## Ba₂CeTiO₆ (Fm3̄m, cubic)
r²SCAN results
energy of formation: -3.41 eV per atom

## KAuSb (Cmcm, orthorhombic)
r²SCAN results
energy of formation: -0.51 eV per atom

## ThMn₂C (P4/nmm, tetragonal)
r²SCAN+rVV10 results
energy of formation: -0.19 eV per atom

## quaternary Heusler CrFeCoGa
r²SCAN results
energy of formation: 0.01 eV per atom

## rubidium orthovanadate (Rb₃VO₄) (P4̄2₁c, tetragonal)
r²SCAN results
energy of formation: -2.31 eV per atom

## CsBiF6 (Fm-3m)
PBE results
energy of formation: -2.23 eV per atom

## KCu₂NbS₄ (Ama2, orthorhombic)
PBE results
energy of formation: -0.86 eV per atom

## TlNbSe₃ (P6₃mc, hexagonal)
r²SCAN+rVV10 results
energy of formation: -0.69 eV per atom